compound  space group  system  method  remark  result
Hf$_2$Ni$_3$Au  P4mm  -  DFT-r2SCAN  -  field gradient Vzz (Au) -19.8 ×10²¹ V/m²; field gradient's asymmetry (Au) 0.00; quadrupole coupling size (Au) 262 MHz; highest NQR line (Au) 131 MHz
Na$_3$BP$_2$  P2$_1$/c  native B interstitial  DFT-HSE06  further charges may be stable  transition level above valence band (+3/+1) 0.20 eV; transition level below conduction band (+3/+1) 2.41 eV; transition level above valence band (+1/-1) 1.22 eV; transition level below conduction band (+1/-1) 1.38 eV; transition level above valence band (-1/-2) 2.34 eV; transition level below conduction band (-1/-2) 0.27 eV
Ni$_9$Pt$_2$Cu  P4/mmm  -  r2SCAN + SOC  -  magnetic anisotropy constant 1.95 MJ/m³; magnetic anisotropy energy 0.19 meV per magnetic atom; magnetic anisotropy field 7.8 T; magnetic hardness parameter 2.49; bound on the energy product 79 kJ/m³
Y2Ni3IrSi4  P-4m2  -  DFT-r2SCAN  -  field gradient Vzz (Ir) -11.3 ×10²¹ V/m²; field gradient's asymmetry (Ir) 0.00; quadrupole coupling size (Ir) 223 MHz; highest NQR line (Ir) 112 MHz
a-Nb$_2$O$_5$ on top of 1L-MoSe$_2$  -  -  DFT-r2SCAN  a learned potential made the glass; this method failed its lab check  insulator density 3.874 g/cm³; insulator's optical permittivity 4.144
Y3Al2  P42/mnm  -  DFT-r2SCAN  -  volume 26.1 Å³ per atom
BaLaAuTeS$_2$  Cmcm  -  r2SCAN+rVV10  -  field gradient Vzz (Au) 8.22 ×10²¹ V/m²; field gradient's asymmetry (Au) 0.57; quadrupole coupling size (Au) 109 MHz; highest NQR line (Au) 57.2 MHz
Sr$_2$HfTcO$_6$  Fm$\bar{3}$m  -  r2SCAN + SOC  -  magnetic anisotropy constant 0.14 MJ/m³; magnetic anisotropy energy 0.12 meV per magnetic atom